Calculated properties

crystal, case, method, zero-point correction to the reaction energy (from the separated reactants to the product) [eV]
(2×1)-reconstructed Si(100) carrying one H on every dimer atom, "etch step (*Ge)2(*GeH)SiH + H(g) → (*Ge)(*GeH)SiH2 + *Ge• (H• breaking the Si-Ge back bond, from the Si side; Ge in place of three of the site's Si neighbours), 1.18 nm² cell", r2SCAN+rVV10, 0.19